Calculations on the (101) surface of VMo4Si3 (I4/mcm) (4.3 Å film) with HSE06 (remark: doubtful: it includes the strain energy of another functional's geometry) yield a γ_surf of 2.43 J/m².

With HSE06, we obtain for a (101)-oriented surface of Ba2Sr2Zn (I4/mmm, #139) (12.1-Å-thick slab) (remark: doubtful: it includes the strain energy of another functional's geometry) a γ_surf of 0.48 J/m².

Calculations on a scandium substitutional on aluminum (Sc_{Al}) in Co2AlSi2 (P-3m1, #164) (site fraction 1/9) with PET-OMat-S (machine-learned potential) yield a substitution energy of 0.39 eV.

Calculations on a neutral In vacancy (site 4 of 5) in In5Al3Sb8 (Pm) (32-atom cell, from the pure elements) with PBEsol (remark: doubtful) yield a ΔEf of 2.14 eV.

With r²SCAN, we obtain for a (0001)-oriented surface of Co3PtNi3 (P6_3/m, #176) (6.1-Å-thick slab) a total magnetic moment per atom of 1.22 μB/atom.

With r²SCAN, we obtain for Ti4VCrN6 (C2/m) a DOS within ~0.4 eV of EF of 0.435 states/eV per atom, a spin polarization P close to the Fermi level of 12.06 % and a largest on-site spin moment of 2.404 μB.

With r²SCAN, we obtain for an aluminum substitutional on gallium (Al_{Ga}) in AgZnGa (P3m1, #156) (site fraction 1/9) a lattice parameter a of 2.931 Å, a c-axis length of 6.534 Å, a mean distance between the dopant and its 12 nearest neighbours of 2.835 Å and a lattice volume change on a per-atom basis of -0.432 %.

With mBEEF, we obtain for a (010)-oriented surface of CrPdAs (Pnma, #62) (5.7-Å-thick slab) a total magnetic moment per atom of 1.19 μB/atom.

Calculations on La6AuIn2 (P-62m, #189) with N12 yield a volume per atom of 31.5 Å3/atom.

With HSE06, we obtain for a (110)-oriented surface of chromium mononitride (I4/m, #87) (15.9-Å-thick slab) a work function φ of 4.90 eV.

Calculations on Nb5Se4 (I4/m, #87) with MS0 (remark: doubtful: it includes the strain energy of another functional's geometry) yield an E_form of -0.71 eV atom⁻¹.

With OFR2, we obtain for a neutral tantalum monovacancy (V_{Ta}) in TaFe4Zn (F-43m, #216) (24-atom cell, μi = μi(pure element)) (remark: doubtful: it includes the strain energy of another functional's geometry) a ΔEf of 3.86 eV.

Calculations on Re6Fe6Al3Ga (Fmm2) with r²SCAN yield an E_form of 0.00 eV atom⁻¹.

With mTASK, we obtain for a neutral germanium monovacancy (V_{Ge}) (site 1 of 2) in LuGe2TaO8 (I-4, #82) (24-atom simulation cell) a net spin magnetic moment per cell of 4 μB and a largest on-site spin moment of 0.758 μB.

With rVV10, we obtain for a sheet of NbSe5 (Cmcm) (3 layers) an energy of cleavage of 0.36 J/m².

Calculations on a (10-11)-oriented surface of Ti7Co6 (R-3m, #166) (4.2-Å-thick slab) with vdW-DF-C09 (remark: doubtful: it includes the strain energy of another functional's geometry) yield a γ_surf of 3.19 J/m².

Calculations on a (0001)-oriented surface of Ti3Nb2Al2 (R-3m, #166) (6.7-Å-thick slab) with GAM yield a γ_surf of 2.88 J/m².

With rMS-RPBEl, we obtain for a neutral Hf vacancy in HfPt6Ag (P4/mmm) (32-atom cell) a DOS within ~0.4 eV of EF of 0.853 states/eV per atom.

Calculations on Hf3Ge2 (P4/mbm, #127) with HSE06 yield a DOS within ~0.2 eV of EF of 0.482 states/eV per atom.

With MS-PBEl, we obtain for a (100)-oriented surface of CrB-type LaGa (4.5-Å-thick slab) (remark: doubtful: it includes the strain energy of another functional's geometry) a γ_surf of 0.95 J/m².

With PBEsol+DMFT, we obtain for LaPdSi (Fdd2, #43) a highest long-lived on-site d-electron moment in the paramagnetic (PM) phase of 0.000 μB, a largest equal-time local magnetic moment of any d shell of 0.755 μB and a quasiparticle mass renormalization of 1.007.

Calculations on a neutral nitrogen monovacancy (V_{N}) in Nb3N2 (R-3c, #167) (40-atom simulation cell) with PBEsol yield a DOS within ~0.4 eV of EF of 0.448 states/eV per atom.

With optPBE-vdW, we obtain for an yttrium substitutional on lanthanum (Y_{La}) (15-fold site) in La2Zn5Sn (P2_1/m, #11) (site fraction 1/8) a DOS within ~0.4 eV of EF of 0.481 states/eV per atom.

Calculations on the (001) surface of IrPTe (P21/c) (12.1 Å film) with vdW-DF-C09 yield an E_vac − E_VBM of 4.72 eV.